DFT results

Sn2SiGe3 (space group Cm, No. 8), (010) facet, slab thickness 4.3 Å, H-passivated
functional: DFT (PBEsol)
VBM depth below vacuum: 5.0 eV

MnNiSeTe (space group P3m1, No. 156), (11-20) facet, 7.8 Å thick
functional: DFT (PBEsol)
remark: doubtful: it includes the strain energy of another functional's geometry
surface energy per unit area: 0.6 J/m2

Ba4Zr2SnPbO12 (space group I4/mmm, No. 139)
functional: DFT (PBEsol)
formation energy from the elements: -2.7 eV per atom

GeSi2 (space group Imm2, No. 44), (010) facet, slab thickness 5.9 Å, H-passivated
functional: r2SCAN meta-GGA
VBM depth below vacuum: 5.0 eV

SrPtGe3 (space group I4mm, No. 107), neutral strontium-site vacancy (VSr), 25-site supercell
functional: DFT (PBEsol)
density of states N(E) averaged over approximately EF ± 0.4 eV: 0.356 states/eV per atom

ScAgO2 (space group P63/mmc, No. 194), neutral oxygen-site vacancy (VO), 32-site supercell, all Δμ = 0 relative to the elemental phases
functional: MACE-MPA-0 (machine-learned potential)
ΔEf: 5.0 eV

Zr12MnNiTe4 (space group P-62m)
functional: r2SCAN meta-GGA
formation energy from the elements: -0.6 eV per atom

δ-WN (space group P-6m2), (11-20) surface, 8.5 Å film
functional: DFT (PBEsol)
work function Φ: 4.6 eV
experimental value: WN (phase not stated): work function 5 eV